First-principles data

[r²SCAN+rVV10] NH2/NH-terminated β-Si3N4(0001) (6.0 NH2 nm⁻², 6.0 NH nm⁻²), reaction N-H* + Ta(NMe2)5 → N-Ta(NMe2)4* + HNMe2 (first ligand exchange), cell cross-section 1.50 nm² parallel to the surface: H-N distance at the transition state (a bond that the reaction forms) = 1.25 Å, Ta-N distance at the transition state (a bond that the reaction forms) = 2.57 Å, N-H distance at the transition state (a bond that the reaction breaks) = 1.36 Å, Ta-N distance at the transition state (a bond that the reaction breaks) = 2.30 Å, lower bound on the transition state's imaginary frequency = 1165 cm-1